Calculated properties

Mg2CdZnO4 (space group P4/mmm), N substituting for O (next to 2 Cd and 4 Mg), 1 in 16; HSEsol; calculated occupied-unoccupied gap 0.745 eV; total magnetic moment per cell 1 μB; maximum local spin moment 0.458 μB
K2PtCl6-type Rb$_2$WCl$_6$, neutral V$_{Cl}$, 36-site supercell; r²SCAN+SOC (remark: doubtful: the average over energy may be far from the value at the Fermi level itself, and can even change the other way); electronic DOS in a window of about ±0.4 eV centered on the Fermi energy 0.702 states/eV per atom
CaSn (space group Cmcm); PET-OMat-S (machine-learned potential); mean atomic volume 30.8 Å³/atom
In$_2$SeS (space group No. 160); PET-MAD-S 1.6+D3(BJ) (machine-learned potential) (remark: without LO-TO splitting); top zone-centre optical mode 290 cm^-1